## tetragonal RuNiTi2 (P4/mmm)
r2SCAN meta-GGA results
energy of formation: -0.57 eV/atom

## triclinic Ti3MgLa2Sr2O12 (P1)
r2SCAN shifted to the HSE06 gap results
refractive index at long wavelengths: 2.17
electronic permittivity: 4.69
refractive index at 589 nm: 2.23
birefringence at long wavelengths: 0.024
birefringence at 589 nm: 0.025
Abbe number: 24

## orthorhombic Ga4IrSr (Cmcm)
r2SCAN meta-GGA results
reflectance (450 nm): 60 %
reflectance (550 nm): 63 %
reflectance (633 nm): 66 %
reflectance (650 nm): 66 %

## orthorhombic Cu14NiMn (Amm2)
r2SCAN meta-GGA results
mean Bader basin volume (Mn): 10.8 Å³
mean Bader basin volume (Ni): 12.1 Å³
mean Bader basin volume (Cu): 11.6 Å³

## quaternary Heusler GaCoFeCr (F-43m)
r2SCAN meta-GGA results
mean Bader basin volume (Cr): 10.5 Å³
mean Bader basin volume (Fe): 12.7 Å³
mean Bader basin volume (Co): 12.4 Å³
mean Bader basin volume (Ga): 12.5 Å³

## Ba3CaAg4 (P4/mmm)
r2SCAN meta-GGA results
energy of formation: -0.24 eV/atom

## Sn2AsSe (I41/amd)
r2SCAN+rVV10 results
mean interband ε2 from 800 to 2500 nm: 18

## monoclinic PuRb2Cs2O6 (C2/m)
r2SCAN + SOC results
valence spin splitting: 0.00 meV
valence spin splitting coefficient α: 0.00 eV Å
conduction spin splitting: 0.00 meV
conduction spin splitting coefficient α: 0.00 eV Å

## double perovskite Ca3TeO6
r2SCAN shifted to the HSE06 gap results
refractive index at long wavelengths: 1.82
electronic permittivity: 3.30
refractive index at 589 nm: 1.84
birefringence at long wavelengths: 0.017
birefringence at 589 nm: 0.018
Abbe number: 51

## triclinic Ag5Ca2F12 (P-1)
r2SCAN meta-GGA results
elastic constant (C11): 105 GPa
elastic constant (C12): 42.4 GPa
elastic constant (C13): 39.8 GPa
elastic constant (C22): 68.6 GPa
elastic constant (C23): 30.5 GPa
elastic constant (C33): 48.9 GPa

## hexagonal Pd8YCaB2 (P6/mmm)
r2SCAN meta-GGA results
absorption of a small sphere in water (400 to 700 nm): 18 μm²/μm³
absorption of a small sphere in water (700 to 1350 nm): 4.6 μm²/μm³

## La3Y3MgS8 (R-3m)
r2SCAN meta-GGA results
colour CIELAB (L*): 41
colour CIELAB (a*): 2
colour CIELAB (b*): 11
colour CIELAB (C*): 11

## Cs3BaMn2Br9 (P-3m1)
r2SCAN+U+rVV10 results
calculated least direct gap: 4.33 eV

## orthorhombic PaRb3Se4 (Cmmm)
r2SCAN+rVV10 results
electron density of states mass: 17 m_e
effective density of conduction states at 300 K: 1.7e+21 per cm³
distance to the next conduction band: 0.00 eV
hole mass: 1.2 m_e
hole density of states mass: 1.1 m_e
effective density of valence states at 300 K: 2.9e+19 per cm³

## LaSn2Se4 (Cmcm)
r2SCAN+rVV10 results
plasma frequency: 2.40 eV
rms Fermi velocity: 3.52 ×10⁵ m/s
resistivity times mean free path: 33.5 ×10⁻¹⁶ Ω m²
lowest plasma frequency: 2.15 eV
highest plasma frequency: 2.62 eV
resistivity times mean free path along best axis: 30.3 ×10⁻¹⁶ Ω m²

## tetragonal BiMgNa (P4/nmm)
r2SCAN+rVV10 results
bulk over shear modulus: 1.70
longitudinal sound speed: 3.13 km/s
transverse sound speed: 1.80 km/s
mean sound speed: 2.00 km/s
Debye temperature: 195 K
minimum lattice thermal conductivity: 0.40 W/(m K)

## orthorhombic V10BaO15 (Cmce)
r2SCAN+U shifted to the HSE06 gap results
refractive index at 589 nm (along a): 3.00
refractive index at 589 nm (along b): 2.86
refractive index at 589 nm (along c): 3.66

## trigonal UHg2F6 (P-31m)
r2SCAN+rVV10 results
width of hyperbolic range: 1.30 eV
mean interband ε2 from 800 to 2500 nm: 0.01

## tetragonal InPd2Mg2Sc5 (P4/mbm)
r2SCAN meta-GGA results
interband ε2 (0.5 eV): 79
interband ε2 (0.75 eV): 43
interband ε2 (1 eV): 33
interband ε2 (1.25 eV): 19
interband ε2 (1.5 eV): 17
interband ε2 (2 eV): 15

## Y2Ag2Te3S (Cm)
r2SCAN+rVV10 results
volume: 27.2 Å³/atom

## monoclinic SrHI2 (C2/m)
r2SCAN+rVV10 results
energy of formation: -1.44 eV/atom

## tetragonal ZnLiRbS2 (I-4m2)
r2SCAN meta-GGA results
hole mass (in the ab plane): 1.6 m_e
hole mass (along c): 3.1 m_e

## Sc3In2Se6 (C2/m)
r2SCAN+rVV10 results
mean Bader basin volume (Sc): 10.8 Å³
mean Bader basin volume (In): 23.3 Å³
mean Bader basin volume (Se): 32.7 Å³

## monoclinic TbPr2Cs3Te6 (C2/m)
r2SCAN+rVV10 results
hole mass (along a): 0.40 m_e
hole mass (along b): 0.40 m_e
hole mass (normal to the ab plane): 2.5 m_e

## tetragonal PdMg8 (I4/mmm)
r2SCAN meta-GGA results
resistivity times mean free path along worst axis: 16.2 ×10⁻¹⁶ Ω m²

## YScMgAg (P4mm)
r2SCAN meta-GGA results
wavelength (dip in reflectance): 480 nm
reflectance (dip in reflectance): 45 %

## Pd4Au3 (C2/m)
r2SCAN meta-GGA results
interband ε2 (3 eV): 11
interband ε2 (5 eV): 5.3

## tetragonal Al4GaIr (I4_1/amd)
r2SCAN meta-GGA results
remark: metallic, and in good metals electrons carry most of the heat
bulk over shear modulus: 2.01
longitudinal sound speed: 5.44 km/s
transverse sound speed: 2.97 km/s
mean sound speed: 3.32 km/s
Debye temperature: 380 K
minimum lattice thermal conductivity: 0.94 W/(m K)

## monoclinic PbLi2I4 (C2/m)
r2SCAN+rVV10 results
nearest neighbours (Li–I): 2.81 Å
nearest neighbours (Pb–I): 3.21 Å

## tetragonal Al4Ag3 (I4mm)
r2SCAN meta-GGA results
reflectance (450 nm): 78 %
reflectance (550 nm): 79 %
reflectance (633 nm): 78 %
reflectance (650 nm): 78 %

## tetragonal Zn3Au4MgBa2 (P-4m2)
r2SCAN meta-GGA results
states at Fermi level with spin-orbit coupling: 0.40 per eV per atom

## Sc3MnSi3 (C2/m)
r2SCAN meta-GGA results
net moment: 0.00 μB/atom